Calculated properties

According to optB86b-vdW, rhombohedral Ca₄Se₃ (R3̄m) has a net magnetic moment μ of 0.00 Bohr magnetons per atom.
According to r²SCAN+rVV10, tetragonal AgCd₂AlSe₄ (I4̄2m) has a V/N of 26.3 Å³ per atom.
At the r²SCAN+rVV10 level, monoclinic Cd₂Sn₂Sb₃As (C2) shows a volumetric mass density of 5.73 g cm⁻³, an energy above the lowest-energy combination of other phases of 9 meV/atom and a cohesive energy of 2.71 eV atom⁻¹.
According to r²SCAN+U, monoclinic ZnNiTe₃O₈ (C2) has a modulus of rigidity (G) of 30 GPa and a Young's modulus of 76 GPa.
According to r2SCAN meta-GGA, an orthorhombic Y₃Pt₂Ga₉(130) slab (Immm) has a specific surface energy of 1.12 J/m^2.
At the r²SCANh level, triclinic Ag₈Ga₇SbSe₈S₈ (P1) shows a computed E_gap of 1.75 eV.
At the the study of doping limits (r²SCAN+rVV10, against HSE06's band edges) level, orthorhombic BaGe₂O₅ (Cmce) shows an E_CBM − E_pin for n-type doping of -0.15 eV, an EF − EV at the p-type doping limit of 1.13 eV and a min(n-type doping limit below CBM, p-type doping limit above VBM) of -0.15 eV.
According to HSE06 hybrid DFT, orthorhombic Y₄PtSe₃ (Cmcm) has a computed E_gap of 0.00 eV.
At the r2SCAN meta-GGA level, orthorhombic Ca₂Rh₃Sn₅ (Cmc2₁) shows a volumetric mass density of 7.67 g cm⁻³, an energy above the lowest-energy combination of other phases of 44 meV/atom, a cohesive energy of 4.27 eV atom⁻¹ and an electronic density of states at the Fermi level N(EF) of 0.54 per eV per atom.
At the r2SCAN meta-GGA level, Cl at an interstitial site (Clᵢ) in triclinic Pt₁₃B₂ (P1̄) (remark: for that concentration alone, with the framework broken) shows an interstitial chlorine binding energy of -2.64 eV.
At the r2SCAN meta-GGA level, SrLaMnTaO6 (Pc) shows an energy of the FM state above the lowest magnetic order (collinear or noncollinear) of 9 meV per magnetic atom.
According to r2SCAN meta-GGA, ZrNiHg (Cmcm) has a V/N of 17.9 Å³ per atom.
According to r2SCAN meta-GGA, hexagonal ZrCo₅Si₃ (P6₃/m) has a V/N of 12.0 Å³ per atom.
At the r2SCAN meta-GGA level, trigonal Ba₂₄Zr₅RuO₃₆ (P3̄) (remark: the magnetic order is undecided) shows a maximum on-site magnetic moment of 1.19 μB, a magnetization of 0.02 T and a lowest energy among non-FM spin configurations, referenced to FM of 0.0 meV per magnetic atom.
At the RPA, on RPBE's structures level, an orthorhombic La₂Ru₃Ge₅(110) slab (Ibam) shows a CO adsorption energy (RPA) of -2.26 eV.
At the r²SCAN+rVV10 level, a trigonal HgSb₂(011̄1) slab (P3̄m1) (remark: perhaps lowered by a distortion) shows a specific surface energy of 0.43 J/m^2.
According to r2SCAN meta-GGA, tetragonal ScZnGa₂ (P4/mmm) has a formation enthalpy of -0.50 eV atom⁻¹.
According to r2SCAN meta-GGA, orthorhombic Pd₉Si₂ (Pnma) (remark: −1.65 eV on another face) has an energy of adsorption of CO (r²SCAN meta-GGA) of -1.911 eV.
According to r2SCAN meta-GGA, orthorhombic HfZr₂Ni (Cmcm) has a V/N of 19.6 Å³ per atom.
At the r2SCAN meta-GGA level, triclinic La₂₇Ir₁₇Au (P1) (remark: the magnetic order is undecided) shows a net magnetic moment μ of 0.04 Bohr magnetons per atom.
According to the study of doping limits (r²SCAN, against HSE06's band edges), tetragonal CsTbSe₄ (P4/nbm) has an E_CBM − E_pin for n-type doping of 0.97 eV and an EF − EV at the p-type doping limit of -1.21 eV.
At the DFT (PBEsol) level, tetragonal BaZnBi₂ (I4/mmm) shows a K0 of 37 GPa.
Experimentally, As4Se4 (amorphous) has a Young's modulus of 12.96 GPa. According to r2SCAN meta-GGA, monoclinic As₄Se₄ (P2₁/c) has a modulus of rigidity (G) of 5 GPa and a Young's modulus of 12 GPa.
At the r2SCAN meta-GGA level, monoclinic AlIrO₄ (P2₁/c) shows a crystal elongation from the Wulff construction of 1.38, a Wulff shape flatness of 1.013, a percentage of total facet area from the dominant form in the equilibrium morphology of 61 %, an area-weighted mean surface energy from the Wulff construction of 1.59 J/m^2, a formation energy of a 5 nm nanoparticle of -1.734 eV atom⁻¹ and an ECS sphericity of 0.88.